First-principles data

## magnesium carbodiimide (MgCN2) (space group R-3m, rhombohedral)
DD-r2SCANH results
computed band gap Eg: 6.47 eV

## HgAg2GeS2Te2 (space group C2, monoclinic), -4.5% uniaxial strain along [010], other dimensions held
DFT (r2SCAN) results
computed band gap Eg: 0.51 eV

## MgNaBN2 (space group I-4m2, tetragonal), -1.5% uniaxial strain along [001]
DFT (r2SCAN) results
computed band gap Eg: 2.15 eV

## dibismuth tetroxide (BiO2) (space group C2/c, monoclinic), +2% uniaxial strain along [001]
HISS results
computed band gap Eg: 3.18 eV
experiment: unstrained BiO2 (monoclinic, C2/c): optical gap = 2.0 eV (powder, UV-Vis diffuse reflectance)

## VRhBa2O6 (space group Fm-3m, cubic)
Hartree-Fock results
computed band gap Eg: 10.79 eV

## V2MgF6 (space group C2/m, monoclinic)
HISS results
remark: not the ground state
computed band gap Eg: 4.77 eV

## Ruddlesden-Popper Ba2ZrO4 (space group I4/mmm), +6.75% shear strain between [110] and [001]
WC results
computed band gap Eg: 3.03 eV

## Cs2K2Cd4AsP3 (space group Cm)
CAM-B3LYP results
computed band gap Eg: 3.07 eV